Calculated properties

With r2SCAN on HSE06 geometries, we obtain for Ir_Al in wurtzite aluminum nitride in P63mc, hexagonal (charge +1, spin 1/2, about C1 symmetry, nucleus: Al with 4 N at 1.88 to 1.92 Å, 3.23 Å from the atom with the most spin) a ²⁷Al CQ of -2.19 MHz and a ∫(ρ↑ − ρ↓) dV over the atom's Voronoi cell of 0.004 electrons.